aluminium nitride, magnesium on the aluminum site, site fraction 1/18 | r2SCAN | ΔE_sub: 3.65 eV
C1 W1 Zr1 (P3m1), hafnium on the zirconium site, site fraction 1/9 | PET-OMat-S (machine-learned potential) | ΔE_sub: -0.17 eV
Cl6 Cs5 Rb1 (P-3m1), iodine on the chlorine site (site 3 of 3), site fraction 1/18 | r²SCAN+D4 (remark: doubtful: it includes the strain energy of another functional's geometry) | ΔE_sub: 0.86 eV
PdCd3 (Pm-3m), Pt substituting for Pd, 1 in 8 | SCAN (remark: doubtful: it includes the strain energy of another functional's geometry) | ΔE_sub: 0.08 eV
Ga1 In1 O4 Zn1 (R3m), phosphorus on the oxygen site (next to 1 Ga and 3 In), site fraction 1/16 | MACE-MPA-0 (machine-learned potential) | ΔE_sub: 5.54 eV
Fe2AlO4 spinel (Fd-3m), Ge substituting for Al, 1 in 4 | PBEsol | ΔE_sub: 3.21 eV
YGaN2 (P-4m2), Pb substituting for Y, 1 in 8 | AM05 (remark: doubtful: it includes the strain energy of another functional's geometry) | ΔE_sub: 4.38 eV
thorium diantimonide (Cmme), arsenic on the antimony site (5-fold site), (110)-oriented, in-plane biaxial strain of +1.5%, 1 of 16 sites doped | PBEsol | ΔE_sub: -0.27 eV
ordered Mg0.25Zn0.75O (P3m1), fluorine on the oxygen site (site 1 of 4), site fraction 1/16 | SevenNet-l3i5 (machine-learned potential) | ΔE_sub: -0.20 eV
O7 Sc1 Si2 Y1 (C2), aluminum on the silicon site, site fraction 1/6 | PBEsol | ΔE_sub: 2.72 eV
MoWSe4 (P-6m2), As substituting for Se (next to 3 W), 1 in 16 | PET-OMAD-S+D3(BJ) (machine-learned potential) | ΔE_sub: 1.06 eV
α-Si3N4 (P31c), O substituting for N (site 4 of 4), 1 in 16 | PBEsol | ΔE_sub: 1.23 eV